First-principles data

According to HSE06+D3, ZnGaPS in R3m has a ΔHf of -0.48 eV per atom. According to DFT (r2SCAN), VZn2Al in P4/mmm has a ΔHf of -0.20 eV per atom. According to DFT (r2SCAN), CaCu2Si2 in I4/mmm has a ΔHf of -0.43 eV per atom. At the DFT (r2SCAN) level, Sc6Rh7Ga16 in Fm-3m shows a ΔHf of -0.73 eV per atom. According to DFT (r2SCAN), CeCuAl in P-62m has a ΔHf of -0.36 eV per atom. According to DFT (r2SCAN), ZnGa2SiN4 in I-42m has a ΔHf of -0.80 eV per atom. At the DFT (r2SCAN) level, Mg7Ga in P-6m2 shows a ΔHf of -0.03 eV per atom. According to r²SCAN+rVV10, Hf6CoBi2 in P-62m has a ΔHf of -0.29 eV per atom.